{"compound": "hydroxyl-terminated α-Al₂O₃(0001) at a bridging OH coverage of 15.3 nm⁻²", "system": "O atom (in C10H14IrO4; bonded to C and Ir; O-C 1.28 Å, O-Ir 1.99 Å; one of 2 alike) of the adsorbed product of the step O-H* + Ir(acac)3 → O-Ir(acac)2* + Hacac, θ = 0.73 nm⁻²", "method": "r2SCAN+rVV10", "remark": "the product may have lower forms", "height above the adsorbate-free surface's top heavy atom [Å]": 2.4}
{"compound": "clean monoclinic ZrO₂(1̄11) slab", "system": "Cl atom (in Cl4Si2; bonded to Si; Cl-Si 2.05 Å) of reacted Si2Cl6 (split into Cl4Si2 (on O and Zr) and 2 × Cl (on Zr)), θ = 0.75 nm⁻²", "method": "r2SCAN+rVV10", "remark": "other products may be lower", "height above the adsorbate-free surface's top heavy atom [Å]": 2.2}
{"compound": "Si₃N₄ (amorphous, 4.3 NH₂ + 4.3 NH per nm²)", "system": "F atom (in F5Mo; bonded to Mo; F-Mo 1.88 Å; one of 4 alike) of reacted MoF6 (split into F5Mo (on N) and F (on Si)), θ = 0.86 nm⁻²", "method": "r2SCAN+rVV10", "remark": "one small patch, and a learned potential made the glass; the surface is metastable, as it has a lower form; other products may be lower", "height above the adsorbate-free surface's top heavy atom [Å]": 0.7}
{"compound": "p(2×2)-O/Ir(111) (0.25 ML, fcc hollow)", "system": "F atom (in a molecule with no bond to the surface; bonded to Cl; F-Cl 1.69 Å) of intact adsorbed ClF3, θ = 0.98 nm⁻²", "method": "r2SCAN+rVV10", "remark": "partly dissociated, with a bond stretched by over 18%; at best metastable, as a reacted form is lower", "height above the adsorbate-free surface's top heavy atom [Å]": 3.4}
{"compound": "clean NiAl(110)", "system": "N atom (bonded to 2 C and Sn, and to Al of the surface; N-C 1.47 Å, N-Sn 2.45 Å, N-surface Al 1.98 Å; one of 2 alike) of intact adsorbed Sn(NMe2)4, θ = 1.08 nm⁻²", "method": "r2SCAN+rVV10", "remark": "partly dissociated, with a bond stretched by over 18%", "height above the adsorbate-free surface's top heavy atom [Å]": 2.3}
{"compound": "bare Ru(0001)", "system": "C atom (bonded to F and 2 C, and to Ru of the surface; C-F 1.41 Å, C-C 1.44 to 1.47 Å, C-surface Ru 2.14 Å) of intact adsorbed hexafluorobutadiene, coverage 0.99 per nm²", "method": "r2SCAN+rVV10", "height above the adsorbate-free surface's top heavy atom [Å]": 2.0}
{"compound": "bare Mo(110)", "system": "C atom (bonded to 2 H, C and Ru, and to 3 Mo of the surface) of intact adsorbed (2,4-dimethylpentadienyl)(ethylcyclopentadienyl)ruthenium, coverage 0.89 per nm²", "method": "r2SCAN+rVV10", "remark": "partly dissociated, with a bond stretched by over 18%", "height above the adsorbate-free surface's top heavy atom [Å]": 1.8}
{"compound": "TMS-functionalized α-cristobalite SiO₂(101) with 2.4 O-TMS and 2.4 OH per nm²", "system": "F atom (in C4F6; bonded to C; F-C 1.31 Å; one of 3 alike) of reacted hexafluorobutadiene (turned into C5H3F6 (with CH3 from the slab, on Si)), θ = 0.61 nm⁻²", "method": "r2SCAN+rVV10", "remark": "one of several forms of this termination; other products may be lower", "height above the adsorbate-free surface's top heavy atom [Å]": -0.6}
{"compound": "clean Si-Co-Si trilayer-terminated CoSi₂(111)", "system": "Xe atom (no bond to the surface) of reacted XeF2 (split into Xe (with no bond to the surface) and 2 × F (on Si)), θ = 0.91 nm⁻²", "method": "r2SCAN+rVV10", "remark": "other products may be lower", "height above the adsorbate-free surface's top heavy atom [Å]": 3.5}
{"compound": "bare Si(100), with buckled dimers (p(2×2))", "system": "F atom (in F3S; bonded to S; F-S 1.75 Å; one of 2 alike) of reacted SF6 (split into F3S (on Si) and 3 × F (on Si)), coverage 0.85 per nm²", "method": "r2SCAN+rVV10", "remark": "other products may be lower", "height above the adsorbate-free surface's top heavy atom [Å]": 0.8}
{"compound": "bare TiN(100)", "system": "N atom (bonded to 2 C and Zr, and to Ti of the surface; N-C 1.46 Å, N-Zr 2.20 Å, N-surface Ti 2.27 Å) of intact adsorbed ZrCp(NMe2)3, coverage 0.86 per nm²", "method": "r2SCAN+rVV10", "height above the adsorbate-free surface's top heavy atom [Å]": 2.2}
{"compound": "clean RuAl(110)", "system": "C atom (bonded to N and 2 C; C-N 1.37 Å, C-C 1.41 to 1.45 Å) of intact adsorbed benzotriazole, θ = 1.00 nm⁻²", "method": "r2SCAN+rVV10", "height above the adsorbate-free surface's top heavy atom [Å]": 2.2}
{"compound": "hydroxylated monoclinic HfO₂(1̄11) surface (2.3 terminal OH/nm², 2.3 bridging OH/nm²)", "system": "O atom (bonded to C, and to Hf of the surface; O-C 1.28 Å, O-surface Hf 2.22 Å) of intact adsorbed Mo(CO)6, θ = 0.76 nm⁻²", "method": "r2SCAN+rVV10", "remark": "a bond of the surface opens", "height above the adsorbate-free surface's top heavy atom [Å]": 0.6}
{"compound": "clean (100) surface of germanium with p(2×2) ordering of buckled dimers", "system": "Xe atom (no bond to the surface) of reacted XeF2 (split into Xe (with no bond to the surface) and 2 × F (on Ge)), θ = 0.78 nm⁻²", "method": "r2SCAN+rVV10", "remark": "other products may be lower", "height above the adsorbate-free surface's top heavy atom [Å]": 2.3}
{"compound": "clean NiSi(010) (Pnma setting, b the shortest axis)", "system": "O atom (bonded to C, and to Si of the surface; O-C 1.36 Å, O-surface Si 1.71 Å) of intact adsorbed Mo(CO)6, θ = 0.89 nm⁻²", "method": "r2SCAN+rVV10", "remark": "the thin slab distorts; the surface is metastable, as it has a lower form; at best metastable, as a reacted form is lower; a bond of the surface opens", "height above the adsorbate-free surface's top heavy atom [Å]": 1.5}
{"compound": "clean Co(0001)", "system": "F atom (in F5Mo; bonded to Mo, and to Co of the surface; F-Mo 2.04 Å, F-surface Co 2.02 Å; one of 2 alike) of reacted MoF6 (split into F5Mo (on Co) and F (on Co)), θ = 1.19 nm⁻²", "method": "r2SCAN+rVV10", "remark": "other products may be lower", "height above the adsorbate-free surface's top heavy atom [Å]": 2.1}